Computed values

Cu5AuCl6 in R3, no. 146 was studied in GFN1-xTB (tight binding), where its electron band mass equals 0.47 m_0.
MoHfO5 in Pmn2_1, no. 31 (under 4 GPa) was studied in PBE, where its electron band mass equals 1.05 m_0.
LaN3O6 in R3m was studied in PBEsol, where its electron band mass equals 3.12 m_0.
Within PBE, PbCsClI2 in Pmmm, no. 47 is found to have an electron band mass of 0.78 m_0.
Within LDA, Al3Ga4N7 in R3m, no. 160 is found to have an electron band mass of 0.24 m_0.
An ultrathin sheet of CrOBr (chromium oxide bromide) (both in-plane lattice constants changed by -3%) was studied in PBE+U, where its electron band mass equals 1.08 m_0.
ZrAl2SrO6 in P4/mmm, no. 123 was studied in LAK, where its electron band mass equals 0.67 m_0.
Within PBE, CSiO4 in Cmmm (remark: doubtful) is found to have an electron band mass of 0.49 m_0.